First-principles data

Formula; Symmetry; Case; Theory; Result
CaAg2In(110) slab; Fm-3m; slab thickness = 4.9 Å; DFT-PBEsol; near-Fermi-level density of states (DOS, window half-width ≈ 0.2 eV) 0.544 states/eV per atom
YNiAl4; P2_1/m; neutral vacancy on the nickel sublattice, supercell size: 24 atoms, reference: pure elements; DFT-PBEsol; defect formation energy 2.04 eV
Ti4NiC2; Cmcm; -; DFT (LDA); near-Fermi-level density of states (DOS, window half-width ≈ 0.4 eV) 0.621 states/eV per atom
Li3AcBi2(11-20) slab; P-3m1; slab thickness = 9.5 Å; DFT-PBEsol; surface energy σ 0.68 J m-2
ScNbSi; P4/nmm; -; PBEsol+DMFT; "largest paramagnetic-state d-shell local moment at long times 0.108 μ_B; max. instantaneous d moment 1.722 μ_B; quasiparticle mass enhancement 1/Z 1.036"
Hf2S3Se; Pm; neutral native hafnium interstitial, supercell size: 24 atoms, reference: pure elements; PET-MAD-S 1.6+D3(BJ) (machine-learned potential); defect formation energy -1.35 eV
Ti8AlC4; I4/m; neutral vacancy on the carbon sublattice, supercell size: 26 atoms, reference: pure elements; DFT (r2SCAN); defect formation energy 2.93 eV
Mn3N2; P4/mmm; germanium replacing manganese (5-fold site), 1-in-24 replacement; DFT (r2SCAN); "near-Fermi-level density of states (DOS, window half-width ≈ 0.4 eV) 0.314 states/eV per atom; spin polarization around the Fermi energy -2.55 %; net magnetic moment of the simulation cell (spin only) 3.308 μ_B; maximum local spin moment 3.813 μ_B"